Computed values

rhombohedral TlPbF₃ in R3c, #161; at 0 K, r²SCAN; max. clamped EO coefficient rij 5.10 pm/V; maximum clamped electro-optic figure of merit n³r 33.3 pm/V; maximum clamped n³r/ε (ε along the applied field) 1.86 pm/V
monoclinic BaPbBr₃Cl in P2₁/m, #11; at 0 K, the Pockels tensor; max. clamped EO coefficient rij 0.00 pm/V; maximum clamped n³r/ε (ε along the applied field) 0.00 pm/V; maximum clamped electro-optic figure of merit n³r 0.0 pm/V
CsGeF3 in R3m; at 0 K, r²SCAN; max. clamped EO coefficient rij 2.64 pm/V; maximum clamped electro-optic figure of merit n³r 10.1 pm/V; maximum clamped n³r/ε (ε along the applied field) 0.93 pm/V
tetragonal K₂BeGeS₄ in I-42m, #121; at 0 K, r²SCAN+rVV10; max. clamped EO coefficient rij 3.11 pm/V; maximum clamped electro-optic figure of merit n³r 26.3 pm/V; clamped n³r/ε in the optimal direction (ε parallel to the applied field) 3.68 pm/V
cubic NaBaIrH₆ in F-43m, #216; at 0 K, r²SCAN; max. clamped EO coefficient rij 4.06 pm/V; maximum clamped electro-optic figure of merit n³r 26.3 pm/V; clamped n³r/ε in the optimal direction (ε parallel to the applied field) 2.83 pm/V
tetragonal rubidium tetraperoxotantalate in I-42m, #121; at 0 K, r²SCAN; max. clamped EO coefficient rij 1.72 pm/V; maximum clamped n³r/ε (ε along the applied field) 0.63 pm/V; maximum clamped electro-optic figure of merit n³r 7.2 pm/V
monoclinic NaLiTiS₃ in Cm, #8; at 0 K, r²SCAN+rVV10; max. clamped EO coefficient rij 15.53 pm/V; maximum clamped electro-optic figure of merit n³r 293.5 pm/V; maximum clamped n³r/ε (ε along the applied field) 10.99 pm/V
cubic KLi₃TiS₄ in P-43m, #215; at 0 K, r²SCAN+rVV10; max. clamped EO coefficient rij 1.75 pm/V; maximum clamped electro-optic figure of merit n³r 10.2 pm/V; maximum clamped n³r/ε (ε along the applied field) 1.94 pm/V
orthorhombic Cs₂SnICl₃ in Aem2, #39; at 0 K, r²SCAN+rVV10; max. clamped EO coefficient rij 115.37 pm/V; maximum clamped electro-optic figure of merit n³r 904.6 pm/V; maximum clamped n³r/ε (ε along the applied field) 28.06 pm/V
monoclinic NaWNF₄ in Cc, #9; at 0 K, r²SCAN; max. clamped EO coefficient rij 15.47 pm/V; maximum clamped electro-optic figure of merit n³r 91.8 pm/V; maximum clamped n³r/ε (ε along the applied field) 13.13 pm/V
AgSbP2S6 in P21; at 0 K, r²SCAN+rVV10; max. clamped EO coefficient rij 14.08 pm/V; maximum clamped electro-optic figure of merit n³r 263.5 pm/V; maximum clamped n³r/ε (ε along the applied field) 16.19 pm/V
triclinic CsAu(OH)₂ in P1, #1; at 0 K, r²SCAN; max. clamped EO coefficient rij 3.03 pm/V; maximum clamped electro-optic figure of merit n³r 16.1 pm/V; clamped n³r/ε in the optimal direction (ε parallel to the applied field) 2.25 pm/V
NaBiF4 in P3; at 0 K, r²SCAN; max. clamped EO coefficient rij 3.38 pm/V; maximum clamped electro-optic figure of merit n³r 17.1 pm/V; maximum clamped n³r/ε (ε along the applied field) 0.55 pm/V
rhombohedral perovskite caesium germanium bromide; at 0 K, r²SCAN+rVV10; max. clamped EO coefficient rij 46.82 pm/V; maximum clamped electro-optic figure of merit n³r 533.1 pm/V; clamped n³r/ε in the optimal direction (ε parallel to the applied field) 37.78 pm/V
Bi4Ti3O12 in I4/mmm; at 0 K, the Pockels tensor; max. clamped EO coefficient rij 0.00 pm/V; maximum clamped n³r/ε (ε along the applied field) 0.00 pm/V; maximum clamped electro-optic figure of merit n³r 0.0 pm/V
Ba2CaTi3O9 in Pmm2; at 0 K, r²SCAN; max. clamped EO coefficient rij 86.60 pm/V; maximum clamped electro-optic figure of merit n³r 1013.4 pm/V; maximum clamped n³r/ε (ε along the applied field) 10.01 pm/V